| compound | space group | system | theory | remark | result |
|---|---|---|---|---|---|
| Si-terminated bare CoSi₂(111) surface (outermost trilayer Si-Co-Si) | - | N atom (bonded to 2 H and N) of intact adsorbed N2H4, surface coverage 0.91 nm⁻² | RPBE ΔSCF on r²SCAN+rVV10 geometries | not checked against measurements | core-level N 1s binding-energy shift (relative to N bonded to 2 H and N in gaseous N2H4, after adding the adsorbate-free surface's work function) -1.04 eV |
| CH₂NH/NiAl(110) with mixed Al/Ni termination | - | - | r²SCAN+rVV10//rev-vdW-DF2 | the same calculation in rev-vdW-DF2 missed its lab check on binding energies | harmonic free energy of adsorption at 10 Pa (200 °C) -0.03 eV; harmonic free energy of adsorption at 10 Pa (300 °C) 0.25 eV; harmonic free energy of adsorption at 10 Pa (400 °C) 0.52 eV |
| gas-phase negative ion formation via e⁻ + CrO₂Cl → CrOCl⁻ + O | - | - | PBE0-D3(BJ)//ωB97X-D3(BJ) | not checked against measurements; the double hybrid and the other functionals disagree | thermochemical threshold energy at 0 K 2.28 eV |
| amorphous In-Ga-Zn oxide (In:Ga:Zn = 5:1:6) | - | O atom (bonded to 2 In and 2 Zn; 3.76 Å from the defect) at an O vacancy holding two H (charge +2; as one H on metal and a hydroxyl; the missing O was bonded to 1 In and 3 Zn; nearest metals Zn at 1.8 Å, In at 2.0 Å, Zn at 2.4 Å, Zn at 2.4 Å and In at 3.6 Å) | HSE06 on r²SCAN geometries | such values missed their lab check; a learned potential made the glass; includes a lasting rearrangement of the glass | quadrupole coupling C_Q of ¹⁷O -2.93 MHz |
| gaseous TaBr4⁻ | - | triplet, anion of: tantalum tetrabromide | ωB97X-D3(BJ) | - | Ta-Br distance (center to ligand) 2.507 Å; smallest Br-Ta-Br angle 109 degrees; largest Br-Ta-Br angle 110 degrees |
| Mo(110), with half a layer of O in threefold hollows (2×1) | - | O atom (bonded to Mo, and to 2 Mo of the surface) of intact adsorbed MoO2Cl2, coverage 0.89 per nm² | r²SCAN on r²SCAN+rVV10 geometries | partly dissociated, with a bond stretched by over 18% | Bader charge of O (ground state) -0.97 e; Bader charge of O (with the core hole, counting its charge) -0.69 e; adsorbate's gain of Bader electrons with the core hole (which overstates the charge transfer) 0.79 |
| gas-phase reaction GaCl2(NHEt) → GaCl2(NH2) + C2H4 | - | - | transition-state theory on CCSD(T)//PBE0-D3(BJ) | not checked against measurements | log10 of the high-pressure rate constant in s⁻¹ (200 °C) -20.8; log10 of the high-pressure rate constant in s⁻¹ (300 °C) -14.9; log10 of the high-pressure rate constant in s⁻¹ (400 °C) -10.7 |
| wurtzite AlN | No. 186 | N antisite on the Al site (N_Al), charge +1, spin 1/2, about Cs symmetry, nucleus: Al with 4 N at 1.86 to 1.98 Å, 2.85 Å from the atom with the most spin, mean of 2 alike | DD-PBE0 on HSE06 geometries | - | quadrupole coupling eQVzz/h of ²⁷Al 7.96 MHz; net spin on the atom (in its Voronoi cell) 0.007 electrons |
| otherwise clean silicon(001)-2×1 with one tin atom in the nearest like top site not bonded to the site | - | reaction Cl* + H* → HCl(g) (recombinative desorption) at neighbouring atoms of two dimers in one row (Si-Cl and Si-H), cell cross-section 2.36 nm² parallel to the surface | transition-state theory on rev-vdW-DF2//r²SCAN+rVV10 | r2SCAN+rVV10 missed its lab check on barriers; a state with two lone dangling bonds may have a lower, spin-polarized form; the products lie above the transition state; the saddle may be that of another motion | log10 of the rate constant of crossing the barrier in s⁻¹ (400 °C) -0.6; log10 of the rate constant of crossing the barrier in s⁻¹ (600 °C) 2.9; log10 of the rate constant of crossing the barrier in s⁻¹ (800 °C) 5.1; log10 of the rate constant of crossing the barrier in s⁻¹ (1000 °C) 6.6 |
| Be–Au pair (neutral atoms, isolated) | - | lowest state found, referenced to the free atoms | scalar-relativistic ωB97M-V | not checked against measurements | interaction energy (1 Å apart) 40.78 eV; interaction energy (1.1 Å apart) 25.00 eV; interaction energy (1.2 Å apart) 15.15 eV; interaction energy (1.3 Å apart) 8.847 eV; interaction energy (1.4 Å apart) 4.758 eV; interaction energy (1.5 Å apart) 2.092 eV |
| amorphous oxide with a metal composition of In:Ga:Zn = 4:2:3 | - | O atom (neighbours Zn at 1.98 Å (which has 4 O), Zn at 2.01 Å (5 O), In at 2.13 Å (5 O), In at 2.24 Å (5 O); 2.95 Å from the defect) at an O vacancy (charge +1; the missing O was bonded to 4 In; nearest metals In at 2.2 Å, In at 2.3 Å, In at 2.4 Å, In at 2.5 Å and In at 3.2 Å) | HSE06 on r²SCAN geometries | not checked against measurements; a learned potential made the glass; it may ionize in a larger cell; this form is never the stable one in HSE06 | isotropic ¹⁷O hyperfine coupling -55.5 MHz; principal ¹⁷O hyperfine value (smallest in size) -47.6 MHz; principal ¹⁷O hyperfine value (middle in size) -48.5 MHz; principal ¹⁷O hyperfine value (largest in size) -70.3 MHz |
| reaction W((CH3)3CN)2(N(CH3)2)2(g) + 2/3 Si3H8(g) → WSi2(s) + 2 CH3C(CH2)CH3(g) + 2 CH3NCH2(g) + 5/3 H2(g) + 2 NH3(g) | - | - | ωB97M-V with measured sublimation enthalpies and rev-vdW-DF2's formation energy of the solid | this method missed its lab check | reaction enthalpy at 298 K 0.18 eV |
| oxygen vacancy (V_O) in amorphous indium gallium zinc oxide with In:Ga:Zn = 1:2:1 | - | mean of the samples | r²SCAN + transition-state theory | a learned potential made the glass; not checked against measurements | log10 of the defect's diffusivity in cm²/s (charge +2, at 100 °C) -22.1; log10 of the defect's diffusivity in cm²/s (charge +2, at 200 °C) -17.7; log10 of the defect's diffusivity in cm²/s (charge +2, at 300 °C) -14.9; log10 of the defect's diffusivity in cm²/s (charge +2, at 400 °C) -12.9 |
| gaseous LaOCl⁻ | - | doublet, anion of: chlorooxolanthanum | ωB97X-D3(BJ) | - | La-O distance 1.948 Å; La-Cl distance 2.731 Å; Cl-La-O angle 112 degrees |
| 4-layer stack of H-MoTe2 in AbA BcB AbA BcB stacking | - | stacking listed bottom to top, anions in uppercase, under an out-of-plane electric field D/ε0, positive pointing up, fixed atomic positions | HSE06 on r²SCAN+rVV10 geometries | not checked against measurements | theoretical band gap at -2 V/nm 1.029 eV; theoretical band gap at 0 V/nm 1.368 eV; theoretical band gap at 2 V/nm 0.929 eV |
| α-quartz SiO₂ | No. 154 | S–B defect pair (S_O–B_Si), q = -1 | r²SCAN | such values missed their lab check | initial-state O 1s binding-energy shift from the perfect crystal (one atom 3.8 Å from the defect's centre, the higher in value of 2 sorts there) -0.70 eV; initial-state O 1s binding-energy shift from the perfect crystal (one atom 4.1 Å from the defect's centre) -0.70 eV |
| a Si dangling bond (backed by three Si) near the interface of SiO2 on Si0.75Ge0.25(001) strained to Si | - | 0.8 Å into the Si0.75Ge0.25 from interface 2, total charge +1, reaction: Si-H → bare Si + H in a nearby bond | HISS | one path at one site in one model; the products have a lower arrangement; the same calculation in HSE06 missed its lab check | energy of the final state relative to the neutral passivated site alone and a hole at the valence edge of Si0.75Ge0.25 1.77 eV |
| Al-doped ZnO (P63mc, 6.25% of Zn sites substituted, 2.6×10²¹ cm⁻³) | - | periodically doped with neutral impurities, r2SCAN cell parameters from before doping, excluding SOC | HSE06 on r²SCAN geometries | not checked against measurements | band velocity relative to the undoped band's (corrected for the array's band folding, at the Fermi surface) 1.02; spectral weight kept by the unfolded band (at the Fermi surface) 97 %; share of the band on Al (at the Fermi surface) 1.8 %; share of the band on the replaced atom before doping (at the Fermi surface) 2.7 % |
| P–La pair (neutral atoms, isolated) | - | lowest electronic state found, head-on collision, vs. center-of-mass energy | scalar-relativistic MP2 | not checked against measurements; less sure, as one determinant describes the pair poorly | distance of closest approach (at 3 eV) 1.774 Å; distance of closest approach (at 10 eV) 1.623 Å |
| the gas-phase dissociative electron attachment e⁻ + VO(OiPr)3 → V(OiPr)3 + O⁻ | - | - | r²SCAN-D4//ωB97X-D3(BJ) | not checked against measurements | thermochemical threshold energy at 0 K 5.36 eV |
| aqueous cleavage of the Sn-O bond of Sn(OH)3-OZn(OH)(H2O)2 (a cluster model of an oxide of In, Ga, Zn or Sn, such as IGZO or ITO) by HF with H3O⁺ | - | 3 additional explicit water molecules, 1 M preassociated etchant, incoming ligand binds to the metal first | PBE0-D3(BJ)/SMD//B3LYP-D4 | this method missed its lab check; in ωB97M-V/SMD it lies below a neighboring minimum, so is no barrier from that side; includes the metal's uptake of water; the metal may hold too few waters; forms with a further bridge, which can be much lower, were left out | Gibbs energy of the third transition state relative to the separated reactants (Sn-O breaks, 25 °C) -135.5 kJ/mol |
| electron ionization of gaseous Mg(NCO)₂ with neutral loss of Mg(NCO) to leave NCO⁺ and 2 free electrons | - | - | PBE0-D3(BJ)//ωB97X-D3(BJ) | not checked against measurements | thermochemical threshold energy at 0 K 16.31 eV |
| monoclinic ZrO₂ of space group P21/c doped with Gd (6.25% of cation sites) and Si (3.12% of cation sites), compensated by vacancies on 1.56% of O sites | - | fully relaxed Zr₂₉Gd₂SiO₆₃ supercell, one special quasi-random structure | r²SCAN+rVV10 | - | monoclinic angle 99.2 degrees; volume per cation site 35.57 Å³ |
| anatase TiO₂ supercell of 8 formula units with 1 In and 1 V substituting for Ti | - | lowest arrangement found, stress-free, space group Cmm2, the ideal anatase cell's axes a ≤ b | LDA | not checked against measurements; includes local shifts around the defects | mean polar displacement of Ti along a 0.000 Å; mean polar displacement of Ti along b 0.000 Å; mean polar displacement of Ti along c 0.011 Å |